Simulation summary

r²SCAN+rVV10 run on bare W(110), reaction Si(nBu)(OH)3 → C4H11O3Si* + H* (by O-H scission; Si(nBu)(OH)3 = butyltrihydroxysilane), 1.13 nm² cell finished: partial charge of the reacting W atom at the transition state from Bader analysis = 0.23 e, partial charge of the reacting O atom at the transition state from Bader analysis = -1.46 e, partial charge of the reacting H atom at the transition state from Bader analysis = 0.25 e